Computed values

At the RPBE level, millerite (NiS) [R3m] shows a density of states within about 0.4 eV of the Fermi level of 0.507 states/eV per atom.

At the PBE level, Sb6SeTe8 [P1] shows a lattice constant a of 4.302 Å, a lattice constant b of 10.80 Å and a lattice constant c of 11.38 Å.